Computed values

bare Mo(110), surface Mo atom (bonded to 10 Mo, and to C of the adsorbate; level with the adsorbate-free surface's top heavy atom) beside intact adsorbed CO, coverage 0.89 per nm² / r²SCAN+rVV10 / shortest Mo–Mo bond 2.69 angstrom / maximum Mo–Mo bond length 3.16 angstrom / bond length between surface Mo and adsorbate C 1.96 angstrom